When an O atom (bonded to 1 In and 2 Zn; 3.27 Å from the defect) at an O vacancy holding one H (charge +1; as H on metal; the missing O was bonded to 2 In and 1 Ga; nearest metals Ga at 1.9 Å, In at 2.4 Å, In at 2.9 Å, Zn at 3.3 Å and Zn at 4.0 Å) in low-density amorphous InGaZnO4 (4.75 g/cm³) is calculated with LAK on r2SCAN geometries (remark: such values missed their lab check; a learned potential made the glass), the ¹⁷O quadrupole coupling C_Q (eQV_zz/h) is 5.33 MHz.